Simulation summary

GGA-PBEsol gives MgSiPSb (space group Cc) a bulk modulus of 59 GPa.
HSE predicts that BSiPN4 (space group R3) has a lattice constant a of 4.572 Å, a lattice constant c of 13.55 Å, a density of 2.557 g/cm³ and a mean distance to the nearest neighbour of 1.492 Å.
HSE predicts that Mg3K2SiP4 (space group C222) has a theoretical smallest direct gap of 2.480 eV.
HSE predicts that Ni4CaO8 (space group R-3m) (+1.5% biaxial strain in (0001), no Poisson relaxation) has a largest spin moment on one atom of 1.705 μB.
GGA-PBEsol predicts that AgC2N3 (space group Pnma) (remark: without LO-TO splitting) has a top optical phonon of 2337 cm⁻¹.
SevenNet-l3i5 (machine-learned potential) predicts that GaPdSr (space group P-6m2) has a lowest optical phonon at the zone centre (negative if imaginary) of 84.76 cm⁻¹.
DFT-LDA predicts that Ti4Te3Se (space group C2) (remark: doubtful: it includes the strain energy of another functional's geometry) has an energy of formation of -0.78 eV per atom.
r²SCAN predicts that Fe4Y2Si3Ge (space group Amm2) (+2.4% (001) biaxial strain) has a density of states within about 0.2 eV of the Fermi level of 0.679 states/eV per atom, an energy relative to the unstrained cell of 15.15 meV/atom and a mean in-plane stress, positive in tension of 6.745 GPa.